EAM (force field) predicts that monoclinic NiAu3 in C2/m has a highest zone-centre vibration of the computed cell of 202.8 cm⁻¹.
PET-OMat-S (machine-learned potential) gives monoclinic Al2In2NP3 in Cm a highest zone-centre vibration of the computed cell of 464.0 cm⁻¹ and an energy of mixing from In4NP3 and Al4NP3 in the Cm structure of 47.30 meV/atom.